Simulation summary

Q: What does r2SCAN give for BaSr3O4 in Cmmm, #65?
A: The wavenumber ν̃ of the most intense IR line is 167 cm^-1, the absolute infrared intensity of the most intense band is 1170 km/mol, the infrared intensity sum is 5299 km/mol and the maximum polar-mode LO frequency ω_LO is 456 cm^-1.

Q: What does r²SCAN+rVV10 give for Ba2PCl in R-3m?
A: The averaged Ba self-IFC is 66 N/m, the averaged P self-IFC is 74 N/m and the averaged Cl self-IFC is 27 N/m.